Computed values

## GaAs(110) surface carrying 8.9 adsorbed oxygen atoms per nm², with no adsorbates beforehand, 1.35 nm² cell
r²SCAN+rVV10 results
remark: a rebuilt layer, which a real surface needn't reach
mean Bader charge (added O bonded to 1 As and 1 Ga, with at least one of those over 0.6 Å above it): -1.26 e
mean O-Ga bond length (added O bonded to 1 As and 1 Ga, with at least one of those over 0.6 Å above it): 1.827 Å
mean O-As bond length (added O bonded to 1 As and 1 Ga, with at least one of those over 0.6 Å above it): 1.737 Å

## α-Al2O3(0001) (initially bare) after replacement of 5.1 O/nm² with 2 Br per O, 1.37 nm² cell
r²SCAN+rVV10 results
remark: a rebuilt layer, which a real surface needn't reach
mean net atomic charge (Bader) of added Br with 1 Al neighbours: -0.79 e
⟨d(Br–Al)⟩ for added Br bonded to 1 Al: 2.270 Å